DFT results

hexagonal ordered ZrAgAl₀.₅Ga₀.₅ [P6̄m2] by SevenNet-l3i5 (machine-learned potential) (remark: doubtful: the cell and its end members may not have kept one structure) → energy relative to the composition-weighted average of ZrAgAl and ZrAgGa in their P6̄m2 forms -5.654 meV/atom